Crystal & Symmetry & System & Theory & Remark & Result \\
\hline
rhombohedral Cs$_5$CuSb$_2$(10-10) surface & R-3m & t$_{film}$ = 9.2 Å & r²SCAN+rVV10 & - & E$_{vac}$ − E$_{VBM}$ 1.7 eV \\
orthorhombic Co$_2$Ga$_3$Sc & Cmcm & - & WC & - & density of states N(E) averaged over approximately E$_F$ ± 0.4 eV 0.583 states/eV per atom \\
tetragonal Cd$_2$HgSSe$_2$ & I-4m2 & - & Stillinger-Weber (force field) & - & modulus of rigidity (Hill average) 29.19 GPa; E$_{VRH}$ 74.47 GPa; c$_{11}$ 97.02 GPa; c$_{12}$ 28.97 GPa; c$_{13}$ 39.72 GPa; c$_{33}$ 86.97 GPa \\
monoclinic Ag$_2$Cr$_2$MnS$_6$(010) surface & C2/m & t$_{film}$ = 10.2 Å & LDA & - & electron affinity χ 5.0 eV \\
orthorhombic Pd$_3$S & Cmcm & - & PBEsol & - & mean atomic volume 15 Å³ per atom \\
tetragonal Ga$_{10}$La$_2$Ni & I4/mmm & neutral Ga vacancy (V$_\text{Ga}$) (site 3 of 4), supercell size: 26 atoms & LDA & - & density of states N(E) averaged over approximately E$_F$ ± 0.4 eV 0.324 states/eV per atom \\
Cu₂HgSnTe₄ & I4̄2m & selenium substitutional on mercury, 1-in-4 replacement & PBEsol & - & energy of substitution 1.4 eV \\
orthorhombic AgS$_4$YZr & Imma & - & PET-OMat-S (machine-learned potential) & - & bulk modulus B 62 GPa \\
monoclinic Cd$_2$PbRb$_2$Se$_4$ & C2/m & - & r2SCAN & doubtful & hole effective mass m$_h$* harmonically averaged over directions 1.041 m_e \\
cubic AlNbTiW(110) surface & F-43m & t$_{film}$ = 11.2 Å & LDA & - & work function Φ 4.3 eV \\
cubic As$_4$CoIr$_3$Ti$_4$ & P-43m & - & r²SCAN+rVV10 & doubtful: it includes the strain energy of another functional's geometry & formation enthalpy -0.9 eV per atom \\
ScCu4Sn & F-43m & Co substituting for Cu, 1 in 16 & GAM & doubtful: it includes the strain energy of another functional's geometry & energy of substitution -0.1 eV \\